Simulation summary

Q: What does HSE06 give for AuBiK₂Cl₆ in P1?
A: The theoretical direct gap Eg^dir is 4.37 eV, the theoretical band gap in the presence of spin-orbit coupling is 3.40 eV and the theoretical Eg^dir (with SOC) is 3.54 eV.

Task: estimate the r2SCAN result for Ag3Mn3TiS8 in R-3m.
Answer: elastic stiffness constant C11 120 GPa, elastic stiffness constant C12 51.7 GPa, elastic stiffness constant C13 54.4 GPa, elastic stiffness constant C33 91.8 GPa, elastic stiffness constant C44 7.3 GPa and elastic stiffness constant C14 -10.6 GPa

Q: What does r2SCAN give for Cu₂RbCs₃F₉ in P3̄m1?
A: The average QTAIM atomic volume of Cs is 31.5 Å³, the average QTAIM atomic volume of Rb is 22.1 Å³, the average QTAIM atomic volume of Cu is 8.3 Å³ and the average QTAIM atomic volume of F is 14.0 Å³.

Q: What does r2SCAN give for RhLa₃O₆ in R3̄?
A: The number of electrons in occupied 5d states per La atom is 1.2, the La 5d-band center vs. VBM (occupied states) is -3.60 eV, the number of electrons in occupied 4f states per La atom is 0.2, the La 4f-band center vs. VBM (occupied states) is -2.62 eV, the number of electrons in occupied 4d states per Rh atom is 7.3 and the Rh 4d-band center vs. VBM (occupied states) is -2.45 eV.

Task: estimate the r2SCAN result for Al₃ZnY₄ in P4/mmm.
Answer: shortest Y–Zn bond length 3.07 Å and shortest Y–Al bond length 3.12 Å

Task: estimate the r2SCAN result for NiMg₂Si₂ in C2/m.
Answer: elastic stiffness constant C46 11.9 GPa

Task: estimate the r2SCAN result for CaTa₂O₂₁P₆ in C2/m.
Answer: energy separation between the two highest valence bands 0.00 eV

Q: What does r2SCAN give for SnCrPdO₆ in P4₂nm?
A: The Cr spin moment magnitude (with SOC) is 1.69 μ_B.

Q: What does r2SCAN give for VGe in P213?
A: The enthalpy of formation is -0.26 eV/atom.

Task: estimate the r2SCAN+rVV10 result for CuGdSrSe₃ in Pnma.
Answer: elastic stiffness constant C44 40.3 GPa, elastic stiffness constant C55 14.7 GPa and elastic stiffness constant C66 31.6 GPa

Q: What does r2SCAN give for Pt₄Pd₃W₂ in C2/m?
A: The free-carrier plasma energy without interband screening is 3.64 eV, the minimum Drude plasma frequency over polarization directions is 2.99 eV, the total solar absorptance of an opaque surface is 38 %, the luminous transmittance T_lum for a 10 nm thin film is 10 %, the width of the hyperbolic region is 0.00 eV and the mean ε2 over 800–2500 nm (interband only, no Drude term) is 42.

Q: What does r2SCAN+rVV10 give for Ba2CaBi2 in P-3m1?
A: The electron effective mass in the ab plane is 0.19 m₀ and the electron m* (∥ c) is 0.18 m₀.

Task: estimate the r2SCAN result for CaZr2Ir3 in P4/mmm.
Answer: colour parameter L* 72, a* (CIELAB colour) 8, color parameter b* 6 and CIELAB chroma 10

Task: estimate the r2SCAN+rVV10 result for SnSrTeSe in Pmm2.
Answer: enthalpy of formation -1.22 eV/atom

Task: estimate the r2SCAN result for Y5ZrZn4 in P4/mmm.
Answer: EFG tensor eigenvalue Vzz for Zr 2.41 ×10²¹ V/m², ηQ(Zr) 0.00, Zr quadrupolar coupling constant CQ (absolute value) 10.3 MHz and highest-frequency Zr NQR line 3.08 MHz

Q: What does r2SCAN give for Ag₆Ca₁₂Sr in Im3̄?
A: The free-carrier plasma energy without interband screening is 2.84 eV, the lowest plasmon energy is 4.10 eV, the width of the transparency window above the plasmon is 0.00 eV, the LSPR quality factor −ε′/ε″ (λ = 633 nm) is 1.7, the total solar absorptance of an opaque surface is 26 % and the luminous transmittance T_lum for a 10 nm thin film is 56 %.

Task: estimate the r2SCAN+rVV10 shifted to the HSE06 gap result for PuSr₂KBr₈ in P2/m.
Answer: direct absorption onset at α = 1 μm⁻¹ 4.80 eV, theoretical energy difference ΔE (absorption onset minus band gap) 1.35 eV, direct absorption onset at α = 10 μm⁻¹ 5.96 eV, direct absorption coefficient at 589 nm 0.00 per μm and theoretical maximum power conversion efficiency of a 0.5 μm thick solar cell from direct absorption 0.1 %

Task: estimate the r2SCAN result for Al₄IrNi₂Co in R3̄m.
Answer: enthalpy of formation -0.71 eV/atom

Task: estimate the HSE06 result for CeNa₂RbCl₆ in R3.
Answer: theoretical Eg 4.87 eV

Task: estimate the r2SCAN+rVV10 result for Na3PaPu2Se6 in C2/m.
Answer: Drude plasma energy ħΩ_p 0.51 eV, root-mean-square Fermi velocity 0.57 ×10⁵ m/s, product of resistivity and mean free path 121 ×10⁻¹⁶ Ω m², plasma frequency along the direction where it is lowest 0.22 eV, ωp,max 0.69 eV and best-axis ρλ 71.9 ×10⁻¹⁶ Ω m²

Task: estimate the r2SCAN+U result for Mo₂Mn₂NaO₁₀H₃ in C2/m.
Answer: number of electrons in occupied 1s states per H atom 0.3 and H 1s-band center vs. VBM (occupied states) -7.81 eV

Q: What does r2SCAN+rVV10 give for C₂₆H₄₂N₄ in P1̄?
A: The energy separation between the two highest valence bands is 0.49 eV.

Task: estimate the r2SCAN+rVV10 result for Na3Ca2EuBiSb2 in Amm2.
Answer: effective density of states at the valence band edge at 300 K 3.3e+20 cm^-3, splitting between the top valence band and the next same-spin band 0.00 eV and magnitude of the VBM offset between spin channels 0.65 eV

Task: estimate the r2SCAN result for La2Pt6AlB in I4mm.
Answer: shortest Pt–B bond length 2.13 Å, shortest Pt–Al bond length 2.34 Å and shortest La–Pt bond length 3.00 Å